F trapped at a vacancy of Ni in NiSi [Pnma] (F next to 2 Si, including the vacancy's formation, F taken from F2 gas, removed Ni referred to the pure element) was studied in r²SCAN (remark: not checked against measurements), where its energy of solution ΔE_sol (ZPE not included) equals 0.78 eV and its ZPE-corrected solution energy equals 0.80 eV.

an Mg atom inserted into amorphous TiSi (relaxed from the largest voids, site-averaged) was studied in r²SCAN (remark: not checked against measurements; a learned potential made the glass), where its dissolution energy relative to bulk Mg equals 1.09 eV.

an extra Ti atom in amorphous WN (relaxed from the largest voids, mean over sites) was studied in RPBE on r²SCAN geometries (remark: not checked against measurements; a learned potential made the glass), where its dissolution energy relative to bulk Ti equals -1.93 eV.

Within r²SCAN+rVV10 on r²SCAN geometries, Mo dissolved interstitially in amorphous silicon nitride SiN:H with 20% H (q = 0, ensemble mean over amorphous models, lowest-energy site in each) (remark: not checked against measurements; the glass is a bond-switching model; the glass settled further in some cells) is found to have a dissolution energy relative to bulk Mo of 2.74 eV and an incorporation energy relative to an isolated Mo atom of -3.24 eV.

Within r²SCAN, K dissolved interstitially in amorphous silicon nitride SiN:H with 20% H (charge state +1, EF at midgap, averaged over the lowest-energy site of each cell) (remark: not checked against measurements; the glass is a bond-switching model; the guest binds to a flaw of the glass in some cells) is found to have a dissolution energy relative to bulk K of -1.17 eV and an incorporation energy relative to an isolated K atom of -2.02 eV.

H-free amorphous silicon oxycarbide (9% C) with one extra Li atom (charge state +1, EF at midgap, averaged over the lowest-energy site of each cell) was studied in r²SCAN+rVV10 on r²SCAN geometries (remark: not checked against measurements; the glass is a bond-switching model), where its dissolution energy relative to bulk Li equals -1.76 eV and its incorporation energy relative to an isolated Li atom equals -3.38 eV.

Within DD-PBE0 on r²SCAN geometries, an extra molybdenum atom in porous organosilicate glass (SiCOH) with a 2:3 methyl-to-Si ratio (q = 0, ensemble mean over amorphous models, lowest-energy site in each) (remark: not checked against measurements; the glass is a bond-switching model) is found to have an incorporation energy relative to an isolated Mo atom of -0.45 eV.

an Ru atom inserted into amorphous Ga2O3 (charge state +2, EF at midgap, averaged over the lowest-energy site of each cell) was studied in r²SCAN+rVV10 on r²SCAN geometries (remark: not checked against measurements; a learned potential made the glass; charge or spin leaves the guest in some cells; an electronic state is unsure), where its dissolution energy relative to bulk Ru equals 0.56 eV and its incorporation energy relative to an isolated Ru atom equals -6.11 eV.

An Au_Si center in CoSi2 [Fm-3m, no. 225] (Δμi ≤ 0 and vacancy E_f ≥ 0 as the only bounds on the rich limits, no limits from other compounds) was studied in r²SCAN (remark: not checked against measurements), where its heat of solution of bulk gold at the Co-rich limit equals 1.71 eV and its heat of solution of bulk gold at the Si-rich limit equals 2.33 eV.

Within RPBE on rescaled r²SCAN geometries, the V_Ta–O complex in TaC [Fm-3m, no. 225] (O with 5 Ta in its coordination shell, host C pushed out of the lattice sites, energy to create the vacancy included, O supplied by O2 gas, Ta removed to a pure Ta reservoir) (remark: not checked against measurements) is found to have an energy of solution ΔE_sol (ZPE not included) of 2.81 eV and an impurity solution energy after r2SCAN zero-point correction of 2.82 eV.

An Al_Mo center in MoC [P-6m2, no. 187] (Δμi ≤ 0 and vacancy E_f ≥ 0 as the only bounds on the rich limits, no limits from other compounds) was studied in RPBE on r²SCAN geometries (remark: not checked against measurements), where its heat of solution of bulk aluminum at the Mo-rich limit equals 2.73 eV and its heat of solution of bulk aluminum at the C-rich limit equals 2.36 eV.

A W_Ta center in Ta [Im-3m, no. 229] was studied in RPBE on r²SCAN geometries (remark: not checked against measurements), where its dissolution energy of W, referenced to bulk W equals -0.17 eV.

interstitial Al in a-SiOₓ with stoichiometry parameter x = 1.75 (charge state +1, EF at midgap, averaged over the lowest-energy site of each cell) was studied in r²SCAN (remark: not checked against measurements; the glass is a bond-switching model), where its dissolution energy relative to bulk Al equals 1.60 eV and its incorporation energy relative to an isolated Al atom equals -1.98 eV.

Within RPBE on rescaled r²SCAN geometries, vacancy-trapped oxygen in Pt [Fm-3m, no. 225] (O coordinated by 3 Pt, vacancy formation energy included, O referenced to gas-phase O2) (remark: not checked against measurements; run without spin, though r2SCAN would give the crystal moments) is found to have an energy of solution ΔE_sol (ZPE not included) of 1.35 eV and an impurity solution energy after r2SCAN zero-point correction of 1.39 eV.

The V_N–S complex in TiN [Fm-3m, no. 225] (S coordinated by 6 Ti, vacancy formation energy included, S referenced to S2 gas and removed N to elemental N) was studied in r²SCAN (remark: not checked against measurements), where its energy of solution ΔE_sol (ZPE not included) equals 2.75 eV and its ZPE-corrected solution energy equals 2.81 eV.

Within RPBE on rescaled r²SCAN geometries, Cl trapped at a vacancy of Al in Ru2Al3 [I4/mmm] (the lowest of the inequivalent Al sites, Cl next to 4 Ru and 5 Al, including the vacancy's formation, Cl taken from HCl with release of H2, removed Al referred to the pure element) (remark: not checked against measurements) is found to have an energy of solution ΔE_sol (ZPE not included) of 3.96 eV and an impurity solution energy after r2SCAN zero-point correction of 3.97 eV.